Calculated properties

We ran r²SCAN+rVV10 on the band of the Si-O stretch of OH bonded to Si (mixed with the bend of OH bonded to Si; motion of the slab's own bonds; the 3rd highest in wavenumber of 3 such; one mode per cell) at the reacting site after the step O-H* + SiPh(OMe)3 → O-SiPh(OMe)2* + MeOH on α-cristobalite SiO2(101) with a single-silanol density of 4.9 nm⁻² (cell area 1.6 nm²) (remark: not checked against measurements; the product may have lower forms) and found that its IR intensity per cell from the dynamic dipole normal to the surface is 34 km/mol. We ran PBEsol on the band of the C-C stretch of CH3 bonded to C (mixed with the rock of CH3 bonded to C; the highest in wavenumber of 3 such; 3 modes per cell) at the reacting site after the step Hf(NEtMe)4 → Hf(NEtMe)3* + NEtMe* on p(2×2) buckled-dimer reconstruction of clean Si(100) (cell area 1.2 nm²) (remark: not checked against measurements; the product may have lower forms) and found that its IR intensity per cell from the dynamic dipole normal to the surface is 0.3 km/mol.